DFT results

ωB97X-D3(BJ) run on exchange reaction NbCl5(g) + BH3(g) → NbHCl4(g) + BH2Cl(g) finished: Nb-H distance (new bond, first product) = 1.70 Å, Mayer's bond order for the new niobium-hydrogen bond in the first-listed product = 0.95, q_Hirshfeld(Nb) in product 1 = 0.70 e